Calculated properties

We ran SCAN+rVV10 on Al6N2P3As in P3m1 and found that its formation energy from the elements is -0.70 eV/atom.
We ran HSE06 on Au1 B1 Ge1 S4 in I4̄ and found that its formation energy from the elements is -0.26 eV/atom.